First-principles data

With transition-state theory on optB88-vdW//r2SCAN+rVV10, we obtain for the reaction O-H* + Hf(NMe2)4 → O-Hf(NMe2)3* + HNMe2 (Hf(NMe2)4 = tetrakis(dimethylamido)hafnium) at a full inhibitor layer of 2,2,6,6-tetramethyl-3,5-heptanedione (enol) (bound by Hthd + OH* → C11H19O2* + H2O; 1.4 per nm²), less one molecule per cell, on a-SiO2 with a surface OH coverage of 4.1 per nm² (1.45 nm² surface unit cell, gas-phase pressure of 10 Pa) (remark: not checked against measurements; from a constrained structure, not a true saddle; one patch of a glass that a learned potential made; other bonds change too; the slab has a lower form; with estimated vibrations) a log10 of the net rate per site in s⁻¹ at 150 °C, ignoring competing reactions of 4.1, a log10 of the net rate per site in s⁻¹ at 250 °C, ignoring competing reactions of 4.1 and a log10 of the net rate per site in s⁻¹ at 350 °C, ignoring competing reactions of 4.0.